First-principles data

monoclinic RhCu2Se4 (P2/m), (001)-oriented surface, 17.1 Å thick layer
functional: PET-OMat-S (machine-learned potential)
surface formation energy: 0.4 J m-2

rhombohedral CuAg6 (R-3)
functional: PBEsol
remark: without LO-TO splitting
maximum zone-center phonon frequency (no LO-TO splitting): 177 cm^-1

monoclinic AlGa2Ni (P21/m), neutral Al on the Ni site, 24-atom host supercell, chemical potentials taken from the elemental phases
functional: PBEsol
formation energy: 2.3 eV

orthorhombic V3CaSb4 (Fmmm), Ge atom occupying a Sb lattice site (6-fold site), substituted fraction x = 1/16
functional: r²SCAN
electronic density of states near the Fermi level (within about 0.4 eV): 0.688 states/eV per atom

orthorhombic Ni3CoFe2 (Cmmm), (010)-oriented surface, 5.2 Å thick layer
functional: PBEsol
work function φ: 4.9 eV

orthorhombic GaRh6Sc5 (Immm)
functional: HSE06
electronic density of states near the Fermi level (within about 0.4 eV): 0.214 states/eV per atom

1T-TaS2 (P-3m1), Y atom occupying a Ta lattice site, substituted fraction x = 1/9
functional: rVV10
electronic density of states near the Fermi level (within about 0.4 eV): 0.473 states/eV per atom

triclinic Y6Ge2SnSe3 (P-1)
functional: PBEsol
electronic density of states near the Fermi level (within about 0.4 eV): 0.309 states/eV per atom

tetragonal AlAgSe2 (P-4m2), neutral Se monovacancy, 32-atom host supercell, chemical potentials taken from the elemental phases
functional: SCAN+rVV10
remark: doubtful: it includes the strain energy of another functional's geometry
formation energy: 2.5 eV

rhombohedral Zn5Mg2STe6 (R3m)
functional: HSE06
unit-cell edge length a: 4.333 Å
length of lattice vector c: 74.62 Å

InAlSe2 (R3m), (11-20) surface, 3.7 Å film
functional: r²SCAN
electron affinity (EA): 4.6 eV

monoclinic ordered W0.5Mo0.5S0.5Se1.5 (Pm), atomically thin sheet, 1L
functional: PET-OMAD-S+D3(BJ) (machine-learned potential)
cleavage energy: 0.9 J m-2

tetragonal InPd12Sb3 (P4/mmm), Cd atom occupying a Sb lattice site (site 1 of 2), substituted fraction x = 1/6
functional: PBEsol
electronic density of states near the Fermi level (within about 0.4 eV): 0.360 states/eV per atom

orthorhombic V4MgO10 (Amm2), W atom occupying a vanadium lattice site (9-fold site), substituted fraction x = 1/12
functional: r²SCAN
remark: doubtful: the average over energy may be far from the value at the Fermi level itself, and can even change the other way
electronic density of states near the Fermi level (within about 0.4 eV): 0.131 states/eV per atom
spin polarisation of the electronic states near the Fermi level: 83.13 %

monoclinic MoAs2 (C2/m), (010)-oriented surface, 9.8 Å thick layer
functional: r²SCAN
nearest-neighbor distance averaged over all atoms: 2.541 Å
height difference between the highest and lowest nuclei in the film: 8.597 Å
minimum nearest-neighbour distance: 2.461 Å

orthorhombic P4N6O (Pnnm)
functional: GW (G₀W₀@PBE)
calculated largest eigenvalue gap in the neighborhood of the Fermi level: 6.285 eV
calculated occupied-unoccupied gap: 6.285 eV